DFT results

Compound & Space group & System & Method & Volume [Å³ per atom] \\
\hline
Hf$_2$SnSiO$_8$ & No. 119 & - & r2SCAN & 12 \\
AgSn2 & Fm-3m & +0.8% biaxial strain in the (111) plane & MS-B86bl & 25 \\
Hg$_2$Mg$_3$S$_2$Te$_3$ & No. 44 & - & r2SCAN & 30 \\
AuGaTe$_2$ & No. 122 & - & B3LYP & 32 \\
SrMg$_2$O$_3$ & No. 71 & - & PBEsol & 12 \\
AlP & P42/mnm & - & PBEsol & 21 \\
Ta$_2$CB & No. 187 & - & MS1 & 14 \\
AlAgCu$_4$ & No. 216 & - & r2SCAN-L & 13 \\